First-principles data

We ran HSE06 on an added F atom (bonded to 1 Ga at 1.87 Å and 1 Al at 2.10 Å with an angle of 120°; 0.5 Å into the amorphous Al2O3 from the interface) at a Ga dangling bond (backed by two As and one O) with added F (charge 0; at the interface) in a stack of Al<sub>2</sub>O<sub>3</sub>/cation-terminated In<sub>0.5</sub>Ga<sub>0.5</sub>As(001) (remark: one small model of the interface; the alloy is an ordered stand-in) and found that its q<sub>IAO</sub>(F) in the ground state is -0.50 e.